Calculated properties

| Crystal | Space group | System | Method | Remark | Result |
|---|---|---|---|---|---|
| hexagonal H3KPt | P6_3/mmc, hexagonal | on the lattice of KPdH3 | r2SCAN | doubtful | density of states within about 0.2 eV of the Fermi level 0.083 states/eV per atom |
| orthorhombic AgTa3 | Cmmm, orthorhombic | at 8 GPa | HSE12s | - | transverse speed of sound in a polycrystal 1.960 km/s; elastic Debye temperature 255.0 K |
| trigonal HgS4Zn3 | P3m1, trigonal | +2% biaxial strain in the (0001) plane | MN12-SX | - | theoretical band gap 1.8 eV |
| Ni5CuGa4 | P4/mmm | - | PBEsol | - | formation energy -0.3 eV per atom |
| trigonal Ni3Pb4Pt2 | P3m1, trigonal | at 3 GPa | HSEsol | - | volume 18 Å³ per atom |
| orthorhombic Al2Co6GaZn3 | Cmmm, orthorhombic | - | HSE06 | - | theoretical band gap 0.0 eV |
| rhombohedral Hf2RhV3 | R-3m, rhombohedral | - | OFR2 | - | formation energy -0.4 eV per atom |
| monoclinic ClF5K3Rh | Cm, monoclinic | - | vdW-DF-cx | - | formation energy -2.4 eV per atom |